Simulation summary

1. clean Mo(110) surface, Mo(C6H6)2 adsorbed on a full inhibitor layer of acetic acid (bound by AcOH → C2H3O* + O* + ½ H2; 3.9 per nm²), slab cell with a surface area of 1.54 nm²: r2SCAN+rVV10 shortest H–O distance between the molecule and an inhibitor (H in the molecule, O in the inhibitor) 2.25 Å, vertical position of the precursor's Mo atom relative to the topmost non-hydrogen atom of the unperturbed layer, positive above 2.2 Å, Bader net charge of the adsorbate 0.38 e
2. amorphous Si3N4 with 4.3 NH2 and 4.3 NH per nm², dimethylbis(methylcyclopentadienyl)hafnium adsorbed on a full inhibitor layer of acetylacetone (enol) (bound by Hacac + NH2* → C5H7O2* + NH3; 3.4 per nm²), less one molecule per cell,, 1.16 nm² cell: r2SCAN+rVV10 (remark: one patch of a glass that a learned potential made; the slab has a lower form) shortest H–O distance between the molecule and an inhibitor (H in the molecule, O in the inhibitor) 2.41 Å, vertical position of the precursor's Hf atom relative to the topmost non-hydrogen atom of the unperturbed layer, positive above 1.8 Å, Bader net charge of the adsorbate 0.02 e
3. non-crystalline SiO₂ with 4.1 surface OH groups per square nanometer, bis(cyclopentadienyl)ruthenium adsorbed on a full inhibitor layer of butylphosphonic acid (bound by BuPO3H2 + OH* → PC4H10O3* + H2O; 3.4 per nm²), slab cell with a surface area of 1.45 nm²: r2SCAN+rVV10 (remark: one patch of a glass that a learned potential made; the slab has a lower form) shortest H–O distance between the molecule and an inhibitor (H in the molecule, O in the inhibitor) 2.37 Å, vertical position of the precursor's Ru atom relative to the topmost non-hydrogen atom of the unperturbed layer, positive above -0.5 Å, Bader net charge of the adsorbate 0.02 e
4. pristine (100) surface of TiN, bis(cyclopentadienyl)ruthenium adsorbed on a full inhibitor layer of trimethoxy(propyl)silane (bound by Si(nPr)(OMe)3 → SiC5H13O2* + CH3O*; 1.7 per nm²), slab cell with a surface area of 1.78 nm²: r2SCAN+rVV10 shortest H–O distance between the molecule and an inhibitor (H in the molecule, O in the inhibitor) 2.15 Å, vertical position of the precursor's Ru atom relative to the topmost non-hydrogen atom of the unperturbed layer, positive above 1.2 Å, Bader net charge of the adsorbate -0.01 e